DFT results

AlBrCl/Al3Sc(111) with mixed Al/Sc termination
functional: rev-vdW-DF2
net Bader charge of the adsorbate: -0.58 e
ΔΦ (after minus before adsorption) at one adsorbate per 1.16 nm²: 0.48 eV
wavenumber of the stiffest harmonic adsorbate mode: 511 1/cm